Q: What does r2SCAN meta-GGA give for an In atom (bonded to 5 O; 3.90 Å from the defect) at an O vacancy (charge +2; the missing O was bonded to 2 In and 1 Zn; nearest metals In at 2.5 Å, Zn at 2.6 Å, In at 2.7 Å, Ga at 3.3 Å and Ga at 3.6 Å) in InGaZnO4 in a low-density amorphous state at 4.75 g/cm³ (remark: such values missed their lab check, which had only other elements; a learned potential made the glass; the structure isn't a minimum in HSE06; includes a lasting rearrangement of the glass; the sign means little, as η is near 1)?
A: The quadrupole coupling C_Q of ¹¹⁵In is 124 MHz and the field-gradient asymmetry η is 0.99.